Simulation summary

MoCl5 adsorbed on a full inhibitor layer of imidazole (bound by imidazole → C3H3N2* + ½ H2; 3.9 per nm²), less one molecule per cell, on clean TiN (100) facet (1.78 nm² cell) was studied in r²SCAN+rVV10 (remark: the inhibitors move aside, over an unknown barrier), where its shortest Cl–Ti distance between the molecule and the surface (Cl in the molecule, Ti in the surface) equals 2.38 Å, its Δz of the precursor's Mo from the undisturbed layer's top heavy atom, positive above it equals -2.1 Å and its net Bader charge on the adsorbed molecule equals -1.18 e.